First-principles data

Crystal & Symmetry & System & Method & Remark & Computed energy band gap [eV] & experimental value \\
\hline
K2Zn2ZrS5 & C2/m, no. 12 & start: r²SCAN & GW (G₀W₀@r²SCAN) & - & 2.12 & - \\
Li14MnN5 & Cmmm, no. 65 & - & HSE & - & 0.96 & - \\
Na2Ti4O9 (sodium tetratitanate) & C2/m, no. 12 & - & r²SCAN & - & 3.52 & - \\
CuGeAsSe & R3m, no. 160 & - & HSE & - & 0.00 & - \\
AgCd26Se26At & R3m, no. 160 & - & HSEsol & - & 1.21 & - \\
Zn5AlV5O18(CO3) & P1 & no spin & r²SCANh & - & 3.43 & - \\
SiO2 (silica) & I222, no. 23 & - & HSE & - & 7.54 & SiO2 (quartz, P3121): band gap 9.0 eV (approximate) \\
ZnGa2SiN4 & Pmn21, no. 31 & - & r²SCAN & - & 3.19 & - \\
RbLa5O5Te3 & P4/nmm, no. 129 & - & r²SCAN & - & 2.11 & - \\
Lu2O2(O2) & C2/m, no. 12 & - & DD-r²SCANH with spin-orbit coupling & - & 7.05 & - \\
ZrTaWC3 & C2/m, no. 12 & - & r²SCAN & - & 0.00 & - \\
Li2LaInSe4 & I-42m, no. 121 & - & DD-RSH-CAM with spin-orbit coupling & - & 2.63 & - \\
BeAl7Ta16O48 & Cmmm, no. 65 & - & r²SCANh & - & 1.29 & - \\
Zn6PtO8 & Pnnm, no. 58 & - & HSE & - & 2.46 & - \\
K2InGaSeS3 & C2/c, no. 15 & - & HSE & - & 2.99 & - \\
Ag8Cd3MnSn4Te12SeS3 & Pm & - & HSE & - & 0.68 & - \\
Gd7ZrTa8O32 & C2, no. 5 & - & r²SCAN & - & 0.18 & - \\
SnP4O11 & C2/m, no. 12 & - & HSE & - & 5.60 & - \\
Hg9Cd9Zn2Te4S16 & P-4, no. 81 & - & HSE & - & 1.03 & - \\
K3LiCaCl6 & R-3c & - & HSE & - & 6.72 & - \\
PON (phosphorus oxynitride) & I212121, no. 24 & - & HSE & - & 6.74 & - \\
PtTi11O24 & Cm, no. 8 & - & HSE & - & 3.61 & - \\
LaCu15CdZn8Ge7S32 & P-4, no. 81 & - & r²SCAN & - & 0.81 & - \\
orthorhombic germanium disulfide & - & - & r²SCAN+rVV10 & - & 2.73 & GeS2 (phase not stated): band gap 3.4 eV \\
Tb6IrI10 & P-1, no. 2 & - & HSE & 4f levels left out & 0.46 & - \\
CsCdInS3 & C2/c, no. 15 & - & HSE & - & 3.00 & - \\
Zr12O23 & P1 & - & HSE & - & 2.06 & - \\
CdZnF4 & I41/a, no. 88 & - & HSE & - & 5.89 & - \\
HgCd3Ta4O14 & C2/m, no. 12 & - & HSE & - & 3.29 & - \\
La3BiO3 & C2/m, no. 12 & - & r²SCAN & - & 0.83 & - \\
Li3Mg2Be2Al3S10 & I-42d, no. 122 & - & HSE & - & 4.41 & - \\
ZnSnAsP & I212121, no. 24 & - & HSE & - & 1.20 & - \\